Q: What does DFT (r2SCAN) give for an O atom (bonded to 1 In and 2 Ga; 3.43 Å from the defect) at an O vacancy (charge 0; the missing O was bonded to 1 In and 2 Ga; nearest metals Ga at 1.7 Å, In at 2.0 Å, Ga at 2.1 Å, Ga at 3.0 Å and Zn at 3.3 Å) in melt-quenched amorphous InGaZnO₄ (quench rate 270 K/ps) (remark: not checked against measurements; a learned potential made the glass; with the core hole its sign may differ)?
A: The initial-state O 1s binding-energy shift (relative to its element's mean in the defect-free film) is 0.21 eV and the initial-state O 1s binding-energy shift (relative to the same atom without the defect) is -0.14 eV.